Computed values

* Pb6STe5 (P-3m1): HSE06 lattice constant a 4.542 Å, c 22.26 Å, calculated density 7.990 g/cm³, mean distance to the closest neighbouring atom 3.196 Å, shortest interatomic contact 3.050 Å
* SrNi2Zn3 (P6/mmm): r²SCAN lattice constant a 5.432 Å, c 3.848 Å, calculated density 6.775 g/cm³, mean distance to the closest neighbouring atom 2.591 Å, mean bond length at the Zn site for 8-fold coordination 2.599 Å